c-In₂O₃, complex formed by In-site Mo and an In vacancy (Mo_In–V_In), charge +1, spin 1/2, on the In site with 6 O at a mean 2.18 Å and the In site with 6 O at a mean 2.19 Å, about C1 symmetry, nucleus: In with 6 O at 2.15 to 2.20 Å, 4.51 Å from the atom with the most spin by HSE (remark: this charge is never the stable one; the isotropic part lacks core polarization) → isotropic ¹¹⁵In hyperfine coupling a -21.0 MHz, axial ¹¹⁵In hyperfine coupling b (A∥ = a + 2b) 1.09 MHz